Simulation summary

1. HgBH3Te (P31): r2SCAN+rVV10 volume 17 A^3/atom
2. NaAlTe2 (C2, #5): DFT (r2SCAN) volume 38 A^3/atom
3. Nb6Mn6BeGe5 (P-62m, #189): r2SCAN+rVV10 volume 15 A^3/atom
4. La2AlO4 (P2_1/c, #14): DFT (r2SCAN) volume 17 A^3/atom